DFT results

L21 MgNi₂Sn(110) slab, 6.5 Å thick film
functional: PBE
remark: doubtful: it includes the strain energy of another functional's geometry
surface energy γ: 0.97 J/m2

InLiO(110) slab [P4/mmm], 8.3 Å thick film
functional: PBE
surface energy γ: 0.45 J/m2

GeNiPdSi(100) slab [Pmn2₁], 7.0 Å thick film
functional: PBE
surface energy γ: 1.28 J/m2

hexagonal germanium oxide(0001) slab, 7.7 Å thick film
functional: PBE
surface energy γ: 0.82 J/m2

AlCuTi₂(110) slab [Pmmm], 4.6 Å thick film
functional: r2SCAN
surface energy γ: 1.85 J/m2

Al₂Mg(0001) slab [P-3m1], 21.5 Å thick film
functional: LDA
remark: doubtful: it includes the strain energy of another functional's geometry
surface energy γ: 1.08 J/m2

CdMg₃(0001) slab [P6₃/mmc], 10.2 Å thick film
functional: WC
remark: doubtful: it includes the strain energy of another functional's geometry
surface energy γ: 0.67 J/m2

AgAu(10-11) slab [R-3m], 5.0 Å thick film
functional: PBE
surface energy γ: 0.81 J/m2